{"compound": "tetragonal K1 O6 W2", "space_group": "P4/mmm", "method": "r2SCAN meta-GGA", "D_calc [g cm⁻³]": 7.26, "cohesive energy per atom [eV/atom]": 6.10, "density of states at the Fermi level [per eV per atom]": 0.16}